First-principles data

ZrN (#225), yttrium diffusing by the vacancy mechanism, occupying the Zr lattice site, associated with a missing Zr atom by optB86b-vdW on r2SCAN geometries (remark: the same calculation in r2SCAN missed its lab check) => Q at fixed vacancy concentration 4.41 eV
RhAl (#221), tungsten diffusing by the vacancy mechanism, occupying the Al lattice site, associated with a missing Al atom by RPBE on r2SCAN geometries (remark: the same calculation in r2SCAN missed its lab check) => Q at fixed vacancy concentration 3.00 eV
TiAl3 (#139), yttrium diffusing by the vacancy mechanism, occupying the Al lattice site, associated with a missing Al atom by optB86b-vdW on r2SCAN geometries (remark: the same calculation in r2SCAN missed its lab check) => Q at fixed vacancy concentration 0.92 eV
Ti2N (#136), bismuth diffusing by the vacancy mechanism, occupying the Ti lattice site, associated with a missing Ti atom by DFT-r2SCAN (remark: this method missed its lab check) => Q at fixed vacancy concentration 0.24 eV
HfN (#225), lanthanum diffusing by the vacancy mechanism, occupying the Hf lattice site, associated with a missing Hf atom by RPBE on r2SCAN geometries (remark: the same calculation in r2SCAN missed its lab check) => Q at fixed vacancy concentration 4.12 eV
MoN (#62), osmium diffusing by the vacancy mechanism, Mo-site substitution plus Mo vacancy, b < c < a cell convention by optB86b-vdW on r2SCAN geometries (remark: the same calculation in r2SCAN missed its lab check; the perfect host can distort, which makes this less sure) => Q at fixed vacancy concentration 2.78 eV
HfC (#225), calcium diffusing by the vacancy mechanism, occupying the Hf lattice site, associated with a missing Hf atom by DFT-r2SCAN (remark: this method missed its lab check; an upper bound; a lower path may be missing) => Q at fixed vacancy concentration 3.60 eV
NbC (#225), magnesium diffusing by the vacancy mechanism, occupying the Nb lattice site, associated with a missing Nb atom by optB86b-vdW on r2SCAN geometries (remark: the same calculation in r2SCAN missed its lab check) => Q at fixed vacancy concentration 5.18 eV
Ta2N (#162), vanadium diffusing by the vacancy mechanism, occupying the Ta lattice site, associated with a missing Ta atom by DFT-r2SCAN (remark: this method missed its lab check) => Q at fixed vacancy concentration 3.39 eV
NbAl3 (#139), copper diffusing by the vacancy mechanism, occupying the Al lattice site, associated with a missing Al atom by optB86b-vdW on r2SCAN geometries (remark: the same calculation in r2SCAN missed its lab check) => Q at fixed vacancy concentration 1.57 eV
ScAl (#221), bismuth diffusing by the vacancy mechanism, starting from an Bi_Sc–V_Sc pair, whose minimum-energy arrangement puts Bi on the Al sublattice by RPBE on r2SCAN geometries (remark: the same calculation in r2SCAN missed its lab check; the whole cell distorts, so it may depend on the cell's size; may not be converged with the cell's size; an upper bound) => Q at fixed vacancy concentration 0.83 eV
Ta2AlC (#194), hafnium diffusing by the vacancy mechanism, starting from an Hf_Al–V_Al pair, whose minimum-energy arrangement puts Hf on the Ta sublattice by RPBE on r2SCAN geometries (remark: the same calculation in r2SCAN missed its lab check) => Q at fixed vacancy concentration 1.12 eV